MgTaZn [P4/nmm] by MACE-MPA-0 (machine-learned potential) → single-crystal elastic constant C11 149.9 GPa, single-crystal elastic constant C12 47.17 GPa, single-crystal elastic constant C13 58.83 GPa, single-crystal elastic constant C33 103.5 GPa, single-crystal elastic constant C44 18.22 GPa
Ba$_{2}$MgAl$_{2}$O$_{6}$ [R$\bar{3}$m] by DFT-PBEsol (remark: doubtful: the cell is unstable against strain in DFT) → single-crystal elastic constant C11 207.3 GPa, single-crystal elastic constant C12 73.47 GPa, single-crystal elastic constant C13 27.84 GPa, single-crystal elastic constant C33 120.3 GPa, single-crystal elastic constant C44 -30.52 GPa
LiNaAg2Se2 [P-3m1] by PET-OMAD-S (machine-learned potential) (remark: doubtful: the cell is unstable against strain in DFT) → single-crystal elastic constant C11 62.64 GPa, single-crystal elastic constant C12 60.92 GPa, single-crystal elastic constant C13 18.14 GPa, single-crystal elastic constant C33 41.33 GPa, single-crystal elastic constant C44 4.33 GPa
Au$_{5}$SiP [P4/mmm] by MACE-MPA-0 (machine-learned potential) → single-crystal elastic constant C11 109.1 GPa, single-crystal elastic constant C12 90.44 GPa, single-crystal elastic constant C13 95.66 GPa, single-crystal elastic constant C33 116.0 GPa, single-crystal elastic constant C44 1.41 GPa